When MnRh (Pm3̄m, cubic) (+2.4% biaxial strain parallel to (110)) is calculated with AM05, the magnetic moment per atom is 2.04 μB/atom.

We ran PBEsol on Fe₅S₄ (I4/m, tetragonal) and found that its magnetic moment per atom is 0.48 μB/atom.

When MoWOF8 (Cm) is calculated with rVV10, the magnetic moment per atom is 0.18 μB/atom.

When Fe₆SiGe₂ (P6̄2m, hexagonal) is calculated with OFR2, the magnetic moment per atom is 1.38 μB/atom.

We ran r²SCAN on Cr₃Fe₃Ir₂N₂ (Fmmm, orthorhombic) (remark: doubtful: the run may have ended in a false, metastable or unconverged electronic or spin state) and found that its magnetic moment per atom is 1.75 μB/atom.

When ScIrFeGa (F-43m) is calculated with PBEsol, the magnetic moment per atom is 0.21 μB/atom.

We ran LAK on VAu (P4/nmm) and found that its magnetic moment per atom is 0.50 μB/atom.

When SmGaSe₂ (Pm, monoclinic) is calculated with mBEEF, the magnetic moment per atom is 1.35 μB/atom.

We ran PBEsol on Sc3Rh3FeCo2Cd3 (Imm2) and found that its magnetic moment per atom is 0.23 μB/atom.

When Ti₂MoNi (Fm3̄m, cubic) (in the unit cell of Ti₂MoAl) is calculated with AM05, the magnetic moment per atom is 0.00 μB/atom.

We ran r²SCAN on Co3NiRu4 (Im-3m) (on the lattice of Co3NiMn4) and found that its magnetic moment per atom is 0.96 μB/atom.

We ran PBEsol on MoPt₃Al₂ (P4/mmm, tetragonal) (in the unit cell of MoRu₃Al₂) and found that its magnetic moment per atom is 0.04 μB/atom.

When Rb₂VCl₃F (Immm, orthorhombic) (uniaxial [001] strain of +1.6%) is calculated with HSE06 (remark: not the ground state), the magnetic moment per atom is 0.43 μB/atom.

When YCr₂Ga₂C (P4/mmm, tetragonal) is calculated with rMS-RPBEl, the magnetic moment per atom is 0.51 μB/atom.

We ran rVV10 on TiReS3Se (P3m1) and found that its magnetic moment per atom is 0.09 μB/atom.

We ran HSE06 on TiRuAl₂ (Fm3̄m, cubic) (in the unit cell of TiAgAl₂) and found that its magnetic moment per atom is 0.09 μB/atom.